Ag$_2$O in R$\bar{3}$m, No. 166 / HSE06+D3(BJ) / computed E$_{gap}$: 0.00 eV; vs lab value: Ag2O (Pn-3m): band gap 1.4 eV
K2HgSiTe4 in I-42m, +1.5% uniaxial strain along [001] / HSE06 / computed E$_{gap}$: 1.61 eV
ordered AlO$_3$Br$_{0.5}$Cl$_{0.5}$ in R3m, No. 160, in the Tl$_2$O$_6$BrCl lattice / LDA / computed E$_{gap}$: 2.07 eV
Mn2B in I4/mcm, +1.5% biaxial strain in the (001) plane / LDA / computed E$_{gap}$: 0.00 eV; vs lab value: unstrained Mn2B (phase not stated): band gap 0 eV (a metal, no gap)
MnNi3Pd in I4mm / HSEsol / computed E$_{gap}$: 0.00 eV
Pt$_4$Au$_3$ in R3, No. 146, in the Pt$_4$Cu$_3$ lattice / r²SCAN-L / computed E$_{gap}$: 0.00 eV
Ga4SSe5 in C2/m, on the lattice of In4SSe5 / PBEsol / computed E$_{gap}$: 0.00 eV
Cr3GaHfSe8 in R3m, spins 120° order / HSE06 / computed E$_{gap}$: 1.02 eV
AuCl$_3$ in P2$_1$/c, No. 14 / HSE06+D3(BJ) / computed E$_{gap}$: 2.25 eV
Mo$_5$Cu in C2/m, No. 12 / HSE06 / computed E$_{gap}$: 0.00 eV
Hf3ZrO8 in P-4m2, -3% biaxial strain in the (001) plane / HSE06@PBE / computed E$_{gap}$: 6.44 eV
A15 V$_3$Sn, -1.5% biaxial (111) strain at constant perpendicular cell length / rev-vdW-DF2 / computed E$_{gap}$: 0.00 eV; vs lab value: unstrained V3Sn (A15, Pm-3n): band gap 0 eV (a metal, no gap)
Pb$_5$Bi$_2$OSe in P4/mmm, No. 123, in the Ba$_5$Bi$_2$OSe lattice / HSE06 / computed E$_{gap}$: 0.00 eV
Sc5Cu4Al in P4/mmm, +1.5% uniaxial strain along [100] / HISS / computed E$_{gap}$: 0.00 eV
SrCuNiP2 in F222, I-4m2 order / PBEsol / computed E$_{gap}$: 0.00 eV
Y4PtAl3 in Pmm2, -4.5% biaxial strain in the (010) plane / TPSS / computed E$_{gap}$: 0.00 eV
RePt2 in I41/amd / r2SCAN / computed E$_{gap}$: 0.00 eV
C16H11N3 in P-1, at 4 GPa / r²SCAN+D3(BJ) (remark: doubtful: the cell isn't fully relaxed) / computed E$_{gap}$: 1.60 eV
Y2PdAg in Fm-3m, on the lattice of Sc2PdAg / r²SCAN+SOC / computed E$_{gap}$: 0.00 eV
Sr$_2$CaMgCl$_8$ in Immm, No. 71 / LDA / computed E$_{gap}$: 4.42 eV
Au2ZnGeS4 in Pmn21 / LDA / computed E$_{gap}$: 0.85 eV
MgCu$_2$TiSe$_4$ in I$\bar{4}$, No. 82 / PBEsol+DMFT / computed E$_{gap}$: 0.72 eV
CsMnBr$_3$ in Pm$\bar{3}$m, No. 221, in the CsMnCl$_3$ lattice / PBEsol+DMFT / computed E$_{gap}$: 3.23 eV
ordered PbSn$_{0.5}$Si$_{0.5}$Sb$_2$ in I$\bar{4}$, No. 82 / sX-LDA / computed E$_{gap}$: 0.00 eV